DFT results

[TASK on r2SCAN geometries] O-substituted 4H-SiC (P63mc, dopant concentration 7.6×10²⁰ cm⁻³, 1.56% of C positions), neutral impurity under periodic boundary conditions, cubic-like (k) site surrounded by 4 Si, site-symmetry group m (Cs), cell held at the undoped r2SCAN lattice, without spin-orbit coupling (remark: not checked against measurements; another form is close in energy, and other methods may prefer it): band velocity relative to the undoped band's (corrected for the array's band folding, conduction band, at the level that one electron per dopant would reach) = 0.97, spectral weight kept by the unfolded band (conduction band, at the level that one electron per dopant would reach) = 68 %, share of the band on O (conduction band, at the level that one electron per dopant would reach) = 0.4 %, share of the band on the replaced atom before doping (conduction band, at the level that one electron per dopant would reach) = 0.8 %
[TASK on r2SCAN geometries] GaSb (F-43m) with Be replacing 1.56% of the Ga atoms (2.7×10²⁰ cm⁻³), periodically repeated neutral impurity, at the pure host's r2SCAN+rVV10 lattice constants, SOC not included (remark: not checked against measurements): band velocity relative to the undoped band's (corrected for the array's band folding, at the Fermi surface) = 0.99, spectral weight kept by the unfolded band (at the Fermi surface) = 99 %, share of the band on Be (at the Fermi surface) = 0.3 %, share of the band on the replaced atom before doping (at the Fermi surface) = 0.3 %
[LAK on r2SCAN geometries] diamond-cubic Ge (Fd-3m) with 3.12% of its atoms replaced by Be (1.4×10²¹ cm⁻³), periodic dopants in the neutral charge state, undoped r2SCAN lattice vectors, spin-orbit effects omitted, bottom of the conduction band taken at L (remark: not checked against measurements): band velocity relative to the undoped band's (corrected for the array's band folding, at the Fermi surface) = 0.99, spectral weight kept by the unfolded band (at the Fermi surface) = 87 %, share of the band on Be (at the Fermi surface) = 2.9 %, share of the band on the replaced atom before doping (at the Fermi surface) = 3.1 %
[TASK on r2SCAN geometries] carbon-doped GaAlAs2 (P-4m2) with [C_Al] = 1.4×10²¹ cm⁻³ (12.5% of that sublattice), ordered alloy, neutral dopants in a periodic supercell, undoped r2SCAN lattice parameters, without SOC (remark: not checked against measurements): band velocity relative to the undoped band's (corrected for the array's band folding, conduction band, at the level that one electron per dopant would reach) = 0.92, spectral weight kept by the unfolded band (conduction band, at the level that one electron per dopant would reach) = 69 %, share of the band on C (conduction band, at the level that one electron per dopant would reach) = 8.6 %, share of the band on the replaced atom before doping (conduction band, at the level that one electron per dopant would reach) = 1.0 %